DFT results

formula, space group, method, calculated lowest direct bandgap [eV]
lead zinc telluride Pb3Zn2Te5, "I-4m2, tetragonal", HSE06 hybrid DFT, 1.139